Computed values

Formula & Space group & Method & Result & measured \\
\hline
ordered SrZr$_{0.5}$Ti$_{0.5}$O$_3$ & Pmm2, orthorhombic & PBE & calculated density 5.003 g/cm3; nearest-neighbor distance averaged over all atoms 2.087 Å; unit-cell parameter a 4.053 Å; b-axis lattice constant 8.021 Å; c-axis lattice parameter 4.189 Å; average nearest-neighbor distance at the 6-coordinate Zr site 2.081 Å & - \\
GeS & F-43m, cubic & rev-vdW-DF2 & calculated density 3.121 g/cm3; nearest-neighbor distance averaged over all atoms 2.625 Å; unit-cell parameter a 6.062 Å; shortest interatomic distance involving Ge 2.625 Å & GeS (amorphous): density 3.31 g/cm³ (freshly precipitated powder) \\
ScInAl2S6 & R3 & PBEsol & calculated density 3.528 g/cm3; nearest-neighbor distance averaged over all atoms 2.436 Å; unit-cell parameter a 6.269 Å; c-axis lattice parameter 16.84 Å; average distance from the S site to its first coordination shell 2.459 Å & - \\
TiTa$_2$Nb$_2$N$_5$ & R-3m, rhombohedral & PBEsol & calculated density 10.76 g/cm3; nearest-neighbor distance averaged over all atoms 2.165 Å; unit-cell parameter a 3.071 Å; c-axis lattice parameter 37.74 Å; average nearest-neighbor distance at the 6-coordinate Ti site 2.140 Å & - \\